DFT results

Calculations on FrKH2 (R-3m) with HSE06 yield a theoretical direct band gap of 3.06 eV, a theoretical Eg^SOC of 3.02 eV and a theoretical minimum direct band gap with spin-orbit coupling of 3.02 eV. Calculations on C13H16O5 (#5) with HSE06 yield a theoretical direct band gap of 5.29 eV and a theoretical Eg^SOC of 5.21 eV.